Calculated properties

Mg4In4Sn (I4/mmm) by rMS-RPBEl => density of states within about 0.4 eV of the Fermi level 0.396 states/eV per atom
VMo3 (Fm-3m), point defect Cr(V), 1 in 8 by PBEsol => density of states within about 0.4 eV of the Fermi level 0.549 states/eV per atom